We ran PBE+D3(BJ) on a two-dimensional (2D) nanosheet of ScSbSeTe2 (space group R3m, #160) (1 monolayer) and found that its avg. NN distance r_NN is 2.845 angstrom, its geometric thickness (center to center of the outermost atoms) is 6.921 angstrom and its cell length a is 4.099 angstrom.
We ran PBEsol on B2 CoFe (110) (space group Pm-3m, #221) (slab thickness = 4.0 Å) and found that its avg. NN distance r_NN is 2.333 angstrom, its slab thickness d between the centres of the outermost atoms is 1.988 angstrom and its shortest interatomic distance is 2.333 angstrom.
We ran PBE on WAlN2 (11-20) (space group P3m1, #156) (slab thickness = 4.5 Å) and found that its avg. NN distance r_NN is 1.879 angstrom, its slab thickness d between the centres of the outermost atoms is 3.245 angstrom and its shortest interatomic distance is 1.838 angstrom.
We ran PBE on a (001) film of W2Mo5 (about 10 Å thick ({411} on the underlying cubic axes), with Nb for the outermost Mo) and found that its avg. NN distance r_NN is 2.664 angstrom, its geometric thickness (center to center of the outermost atoms) is 9.517 angstrom and its nearest-neighbour separation between a substitutional atom and the host film is 2.651 angstrom.
We ran PBEsol on a two-dimensional (2D) nanosheet of InSe and found that its avg. NN distance r_NN is 2.643 angstrom, its geometric thickness (center to center of the outermost atoms) is 5.870 angstrom, its cell length a is 3.976 angstrom, its unit-cell parameter b is 24.05 angstrom and its average distance from In to its 4 nearest neighbors is 2.674 angstrom.
When the (10-10) surface of CoAg (space group R-3m) (6.2 Å film) is calculated with PBEsol, the avg. NN distance r_NN is 2.485 angstrom, the slab thickness d between the centres of the outermost atoms is 5.140 angstrom and the shortest interatomic distance is 2.297 angstrom.
When RbTiPBr2 (11-20) (space group P-6m2, #187) (slab thickness = 6.3 Å) is calculated with PBEsol, the avg. NN distance r_NN is 2.619 angstrom, the slab thickness d between the centres of the outermost atoms is 6.059 angstrom and the shortest interatomic distance is 2.243 angstrom.
We ran PBEsol on Al5N2P2As (11-20) (space group R3m, #160) (slab thickness = 3.6 Å) and found that its avg. NN distance r_NN is 2.084 angstrom, its slab thickness d between the centres of the outermost atoms is 3.023 angstrom and its shortest interatomic distance is 1.802 angstrom.